According to r2SCAN+rVV10, NH4VHCl2 in P21/m has an E<sub>f</sub> of -0.76 eV/atom.
At the r2SCAN+rVV10 level, NpO2F2 in R-3m shows a net magnetization of 0.00 μB/atom.
At the PBE level, ordered LiMg<sub>0.5</sub>Zn<sub>0.5</sub> in F-43m shows an E<sub>f</sub> of -0.13 eV/atom.
At the r2SCAN level, Ni3Co2Se5 in C2 shows a net magnetization of 0.00 μB/atom.
According to HSE06, LuMg2TaO6 in Cm has a computed minimum direct band gap of 5.33 eV, a density ρ of 7.22 g/cm³ and an energy relative to the most stable decomposition products of 113 meV/atom.
According to r2SCAN+U, Na<sub>2</sub>CrMoO<sub>4</sub> in P2/m has an E<sub>f</sub> of -2.12 eV/atom.
According to PBE, VCr<sub>2</sub>Si<sub>6</sub> in I4/mmm has a net magnetization of 0.00 μB/atom.
At the r2SCAN+rVV10 level, BiIrS in Pca2<sub>1</sub> (no spin) shows a volume of 19.6 Å³/atom.
At the r2SCAN+U level, SrCo<sub>3</sub>I<sub>8</sub> in P-3m1 shows an E<sub>f</sub> of -0.65 eV/atom.
At the r2SCAN level, HfNi4Cd in F-43m shows a volume of 13.1 Å³/atom.
At the r2SCAN level, SrZnOsO5 in C2/c shows a volume of 13.2 Å³/atom.
According to r2SCAN+U+rVV10, MnI<sub>2</sub>·2H<sub>2</sub>O in C2/m has a volume of 17.4 Å³/atom.
Measurements on WB2 (hexagonal) find a density of 12.75 g/cm³. At the r2SCAN level, ReB2-type WB2 in P63/mmc shows a density ρ of 11.93 g/cm³, a cohesion energy of 7.15 eV/atom and a DOS(E<sub>F</sub>) of 0.11 per eV per atom.
At the r2SCAN level, Cs2Te in P42/mnm shows a volume of 73.4 Å³/atom.
According to r2SCAN, Sr<sub>3</sub>Cr<sub>2</sub>O<sub>5</sub> in Immm has a highest magnetic moment on any atom of 2.71 μ_B, a magnetisation μ<sub>0M</sub> of 0.00 T and a FM stabilisation energy against the most favourable competing order of -295 meV per magnetic atom.
According to r2SCAN, Hf<sub>3</sub>Ta<sub>3</sub>NiGa<sub>2</sub> in P-62m has a shear modulus of 78 GPa and a Young modulus of 202 GPa.